DFT results

We ran r²SCAN on the symmetric tilt grain boundary (114)[1-10] of C11b-type MoSi2 and found that its shortest Mo-Mo distance is 3.12 Å, its shortest Mo-Si distance is 2.46 Å and its shortest Si-Si distance is 2.28 Å. We ran r²SCAN ΔSCF on r²SCAN+rVV10 geometries on a surface Al atom (bonded to 6 Ru and 4 Al, and to Pt of the adsorbate; 0.2 Å below the adsorbate-free surface's top heavy atom; one of 2 alike) beside intact adsorbed Pt(MeCp)Me3 on clean RuAl(110) slab (adsorbed at a surface density of 1.00 × 10¹⁴ per cm²) (remark: its lab check passed, but had no case like this; partly dissociated, with a bond stretched by over 18%; at best metastable, as a reacted form is lower) and found that its core-level Al 2p3/2 binding-energy shift (relative to the substrate's own line) is 0.19 eV, its initial-state part of the Al 2p3/2 shift (relative to the substrate's own line) is 0.27 eV and its final-state (screening) part of the Al 2p3/2 shift (relative to the substrate's own line) is -0.08 eV. We ran HSE06 ΔSCF on r²SCAN+rVV10 geometries on a C atom (in C4H10AlO; bonded to 3 H and C; one of 2 alike) of the adsorbed product of the step O-H* + AlMe2(OiPr) → O-AlMe(OiPr)* + CH4 on hydroxylated α-Al2O3(0001) (15.3 bridging OH/nm²) (adsorbed at a surface density of 0.73 × 10¹⁴ per cm²) (remark: not checked against measurements; the product may have lower forms) and found that its core-level C 1s binding-energy shift (relative to C bonded to 3 H and C in gaseous AlMe2(OiPr)) is -1.31 eV. When MoO(OH)* dissociation into MoO* and OH* on Mo(110) is calculated with rev-vdW-DF2, the Mo-O distance in the transition state (breaking bond) is 2.48 Å, the magnitude of the transition state's imaginary frequency (rigid slab) is 61 cm-1, the net Bader charge on the adsorbate in the transition state is -1.23 e and the zero-point correction to the forward barrier is -0.02 eV. When interstitial hydrogen in amorphous indium gallium zinc oxide (In:Ga:Zn = 1:1:2) (N = 162 atoms, sample 4) is calculated with r²SCAN (remark: a learned potential made the glass; the activation energy is too high, to judge by measurements), the long-range migration barrier from the deepest site (charge +1) is 1.42 eV. When W on In's site in InGaZnO4 (space group P2/m) (with its cations ordered, on the In site with 6 O neighbours at a mean 2.19 Å, net spin 0 μB at charge +3 and 1 μB at charge +2) is calculated with HSE (remark: such values missed their lab check), the emission width at 0 K (hole capture at charge +2) is 0.36 eV. When CH3NHCH2(ads) → CH3NHCH(ads) + H(ads) on the Rh(111) surface is calculated with harmonic transition-state theory on optB88-vdW//rev-vdW-DF2 (remark: the same calculation in rev-vdW-DF2 missed its lab check on barriers), the log10 of the forward rate constant in s⁻¹ (200 °C) is 8.2, the log10 of the forward rate constant in s⁻¹ (300 °C) is 9.0, the log10 of the forward rate constant in s⁻¹ (400 °C) is 9.6 and the log10 of the backward rate constant in s⁻¹ (300 °C, per site at unit coverages) is 7.7. We ran GGA-PBEsol on randomly located carbon interstitial defects (C_i) in Al3Sc (space group Pm-3m) (concentration of 12.0 per 100 host sites) and found that its density of states at the Fermi level is 0.36 states/(eV atom). We ran RPBE + dilute-defect thermodynamics on the point defect Si_i in PdSi (space group Pnma) (lowest-energy non-dumbbell interstitial found, in an open site) (remark: not checked against measurements) and found that its effective (Arrhenius) formation energy at 300 °C (stoichiometric crystal) is 2.78 eV, its effective (Arrhenius) formation energy at 300 °C (0.2 at.% excess Pd) is 3.52 eV and its effective (Arrhenius) formation energy at 300 °C (0.2 at.% excess Si) is 2.15 eV. We ran HISS on interstitial H in C (space group Fd-3m) (net spin 0 μB at charge +1 and 1 μB at charge 0) (remark: from an extrapolated curve; such barriers missed their lab check, and real ones can be far lower) and found that its classical capture barrier from the configuration-coordinate curves (electron capture at charge +1) is 0.74 eV. When the reaction SiCl2N(CH3)2* → N(CH3)2* + SiCl2* on Co/Si-terminated CoSi(100) is calculated with r²SCAN+rVV10//rev-vdW-DF2 (remark: not checked against measurements; the slab's lower magnetic state isn't used), the reaction energy (each species adsorbed separately) is 0.43 eV. When an N atom (in C8H21HfN2O; bonded to 2 C and Hf; one of 2 alike) of the adsorbed product of the step O-Hf(NEt2)3* + H2O → O-Hf(NEt2)2(OH)* + HNEt2 (earlier: Hf(NEt2)4 binds at O-H and loses NEt2 as HNEt2) on α-cristobalite SiO2(101) slab with single (Q3) silanols at a coverage of 4.9 nm⁻² (adsorbed at a surface density of 0.61 × 10¹⁴ per cm²) is calculated with PBEsol ΔSCF on r²SCAN+rVV10 geometries (remark: not checked against measurements; the product may have lower forms), the core-level N 1s binding-energy shift (relative to N bonded to 2 C and Hf in gaseous Hf(NEt2)4) is 0.11 eV. We ran PBE0-D3(BJ)//ωB97X-D3(BJ) on the gas-phase dissociation Se(SiH3) → Se + SiH3 (remark: not checked against measurements) and found that its bond dissociation energy at 0 K is 3.17 eV. When the point defect V_Al in Al3Nb (space group I4/mmm) (TiAl3 prototype, Pearson symbol tI8) is calculated with RPBE + transition-state theory with r²SCAN vibrations (remark: the same calculation in r2SCAN missed its lab check on diffusion in compounds), the log10 of the defect's own diffusion coefficient in cm²/s at 300 °C (in the basal plane) is -9.4. When thermal ALD of Ir on Ir(111) using Ir(acac)3 and O3 (doses: 10 Pa for 2 s then 100 Pa for 10 s, with 5 s purges, acac: acetylacetonate) is calculated with a mean-field microkinetic model on r²SCAN+rVV10//rev-vdW-DF2 (worse than guessing on published processes) (remark: this model missed its lab check; the model has no sink for the precursor's carbon, so any that stays limits growth; saturation is unsure, as dense layers rebuild the surface), the lowest temperature of the ALD window (scanned from 50 to 400 °C) is 225 °C. When the reaction Ru(tmm)(CO)3 → Ru(CO)3* + tmm* (Ru(tmm)(CO)3 = tricarbonyl(trimethylenemethane)ruthenium) at a full inhibitor layer of CF3COOH (bound by CF3COOH → C2O2F3* + ½ H2; 6.1 per nm²) on clean (111) facet of Cu (1.48 nm² supercell, gas pressure 10 Pa) is calculated with transition-state theory on optB88-vdW//r²SCAN+rVV10 (remark: not checked against measurements; a surface atom is drawn up, over an unknown barrier; from a constrained structure, not a true saddle; with estimated vibrations), the log10 of the rate constant of the reaction from the adsorbed state in s⁻¹ (250 °C) is -15.7. We ran r²SCAN + a wind-force scattering model on the exchange of a host Si atom with a neighboring Si vacancy in RhSi (space group Pnma) (hop length 3.62 Å, hop vector (0.13, -0.5, -0.5) in units of the lattice vectors a, b, c) (remark: this method missed its lab check; may be far off, as the crystal has few carriers; its sign is often wrong in transition metals) and found that its electron-wind coefficient K, the wind's effective charge times the resistivity (negative if pushed along the electron flow) (current along the jump) is 566 μΩ cm, its electron-wind coefficient K, the wind's effective charge times the resistivity (negative if pushed along the electron flow) (current along b) is 48 μΩ cm and its electron-wind coefficient K, the wind's effective charge times the resistivity (negative if pushed along the electron flow) (current along c) is 632 μΩ cm. When the reaction TiI4(g) + 4 SiHCl3(g) + 2 H2(g) → TiSi2(s) + 2 SiCl4(g) + 4 HCl(g) + 4 HI(g) is calculated with CCSD(T) with measured sublimation enthalpies and rev-vdW-DF2's formation energy of the solid, the reaction enthalpy at 298 K is 5.06 eV. When wurtzite Al0.67Sc0.33N with 12.5% Mg on the cation sublattice compensated by V_N on 4.17% of N sites (zero pressure, one Al26Sc16Mg6N46 SQS, single-domain state) is calculated with r²SCAN (remark: not checked against measurements), the elastic constant C11 is 260 GPa, the elastic constant C12 is 130 GPa, the elastic constant C13 is 116 GPa, the elastic constant C33 is 158 GPa and the elastic constant C44 is 95 GPa. When gaseous CH3CF3 (name: 1,1,1-trifluoroethane) is calculated with binary-encounter-Bethe (BEB) theory on Hartree-Fock orbitals with an ωB97M-V threshold (remark: not checked against measurements), the total electron-impact ionization cross section at 200 eV is 6.14 Å², the total electron-impact ionization cross section at 500 eV is 4.02 Å² and the total electron-impact ionization cross section at 1000 eV is 2.55 Å². We ran PBEsol on r²SCAN geometries on vacancy-mediated migration of molybdenum in NbN (space group P-6m2) (Nb-site substitutional–vacancy pair, vacancy also on the Nb site) (remark: the same calculation in r2SCAN missed its lab check) and found that its activation energy of diffusion at a fixed vacancy concentration is 3.20 eV. When the point defect Au_i in diamond cubic Si (charge 0, spin 1/2, about Td symmetry, nucleus: Si with 4 Si at 2.34 to 2.44 Å and 1 Au at 2.49 Å, 2.49 Å from the atom with the most spin, mean of 4 alike) is calculated with DD-PBE0 on HSE06 geometries (remark: this charge is never the stable one; probably depends on the cell's size; the isotropic part lacks core polarization), the isotropic ²⁹Si hyperfine coupling a is -48.1 MHz and the axial ²⁹Si hyperfine coupling b (A∥ = a + 2b) is 0.54 MHz. When a freestanding ZrO2 membrane with (101) faces and 8 cation layers, derived from the polar oIII polymorph (Pca2_1) (polar axis [001], coverage of 3 H2O per 37 Å² on each face, with 1 H⁺ per 37 Å² shifted from the positive face to the negative face) is calculated with r²SCAN+rVV10 (remark: not checked against measurements), the mean bond length of O bound to 2 cations (at the polarization's positive face) is 2.01 Å, the mean Bader charge of O bound to 2 cations (at the polarization's positive face) is -1.28 e, the mean bond length of O bound to 3 cations (at the polarization's positive face) is 2.12 Å, the mean Bader charge of O bound to 3 cations (at the polarization's positive face) is -1.33 e, the mean bond length of OH bound to 1 cation (at the polarization's positive face) is 2.11 Å and the mean Bader charge of OH bound to 1 cation (at the polarization's positive face) is -0.71 e. We ran PBEsol ΔSCF on HSE06 geometries on an O atom (bonded to 2 Ga at 1.93 to 1.99 Å and 2 Zn at 2.11 Å; 3.9 Å from the defect's centre; 3.9 Å into the amorphous InGaZnO4 from the interface) at N on O's site with added H (charge 0; 0.6 Å into the amorphous InGaZnO4 from the interface) in a stack of amorphous SiO2 on an amorphous InGaZnO4 substrate (structural model 2) (remark: atoms' shifts narrowly missed their lab check; one small model of the interface) and found that its core-level O 1s binding-energy shift (relative to the same atom without the defect) is -0.02 eV, its initial-state part of the O 1s shift (relative to the same atom without the defect) is -0.02 eV and its final-state (screening) part of the O 1s shift (relative to the same atom without the defect) is 0.00 eV. When the point defect Mn_Ga in 3C-GaP (energetically preferred configuration in each charge state) is calculated with HSE (remark: it may have changed its form; not checked against measurements), the transition level above the valence band top at -1% strain under uniaxial stress along [110] in the most favourable orientation (0/-1) is 0.227 eV. We ran r²SCAN on Cu at the (10-11)[1-210] symmetric tilt grain boundary in hcp Ru (substituting for Ru, 2.53 solute atoms per nm²) and found that its shortest Cu-Ru distance is 2.53 Å, its Bader charge of the Cu solute is 0.03 e and its expansion normal to the boundary, relative to the clean one is -0.04 Å. When the isolated neutral Rb–Tc diatomic system (lowest-energy spin-unrestricted solution found) is calculated with scalar-relativistic r²SCAN, the expectation value of S² (0.3 Å apart) is 1.00, the expectation value of S² (0.4 Å apart) is 2.00, the expectation value of S² (0.45 Å apart) is 0.00, the expectation value of S² (0.5 Å apart) is 0.00, the expectation value of S² (0.6 Å apart) is 0.00 and the expectation value of S² (0.7 Å apart) is 0.00. When the reaction N-Hf(NEtMe)3* + NH3 → N-Hf(NH2)(NEtMe)2* + HNEtMe (co-reactant's ligand exchange; following N-H* + Hf(NEtMe)4 → N-Hf(NEtMe)3* + HNEtMe; the grafted Hf is bonded to one NH and one NH2 of the surface) on (0001) surface of β-Si3N4 covered by 6.0 NH2 and 6.0 NH per nm² (1.50 nm² surface cell) is calculated with rev-vdW-DF2//r²SCAN+rVV10 (remark: not checked against measurements), the adsorption energy before reaction (negative if bound) is -0.64 eV, the reaction energy (from the separated reactants to the separated products) is 0.06 eV, the reaction energy (from the separated reactants to the separated products, at the best site found) is -0.13 eV, the reaction energy (from the separated reactants to the adsorbed products, before desorption) is 0.05 eV and the desorption energy of the gaseous product is 0.00 eV. When an extra H atom in amorphous MoN (in one cell, at the highest saddle of the easiest endless path, with nearby atoms Mo 1.70, Mo 1.76, Mo 1.78, N 1.92 Å away, without zero-point energy) is calculated with r²SCAN (remark: not checked against measurements; for H in metallic glasses such barriers are mostly above the measured ones; a learned potential made the glass), the activation energy of permeation (per atom, from H2 gas) is 1.23 eV and the activation energy of diffusion is 1.52 eV. When gaseous OAc (name: the neutral radical of the acetato ligand) is calculated with ωB97M-V without VV10//ωB97X-D3(BJ) (remark: not checked against measurements), the mean static electronic polarizability is 5.93 Å³. When gaseous LaI2(OH) (name: hydroxodiiodolanthanum) is calculated with ωB97M-V//ωB97X-D3(BJ), the change in the cation's energy on relaxing from the neutral's geometry (the cation is rearranged) is -1.15 eV and the change in the anion's energy on relaxing from the neutral's geometry is -0.13 eV. When an In atom (bonded to 5 O; 2.65 Å from the defect) at interstitial H (charge +1; as a hydroxyl; nearest metals In at 2.6 Å, In at 2.7 Å, Ga at 2.9 Å, In at 3.0 Å and Ga at 3.1 Å) in a-InGaZnO (In:Ga:Zn = 3:1:2) is calculated with LAK on r²SCAN geometries (remark: such values missed their lab check, which had only other elements; a learned potential made the glass), the quadrupole coupling C_Q of ¹¹⁵In is -318 MHz.